DFT results

Task: estimate the one-shot HSE06 on r2SCAN+rVV10 orbitals and geometries result for an unsupported 5-cation-layer (111) slab cleaved from ferroelectric o-Hf<sub>0.5</sub>Zr<sub>0.5</sub>O<sub>2</sub> (Pca21) (polar axis: c, ordering: alternate Hf/Zr planes, positive face: F⁻ added, negative face: O → F, count on each face: 2 per 45 Å² cell) (remark: not checked against measurements; includes the effect of the field from its faces' net charge).
Answer: surface excess energy per unit area, averaged over the top and bottom surfaces and referenced to the crystal and free HF and H<sub>2</sub>O at 0 K 0.398 J m⁻², E<sub>form</sub> referenced to monoclinic P21/c bulk and free molecular HF and H<sub>2</sub>O at 0 K 178.8 meV per cation and total-energy change from the pristine slab per charge pair introduced at the surfaces, with HF as reactant and H<sub>2</sub>O as product (negative = exothermic) -2.543 eV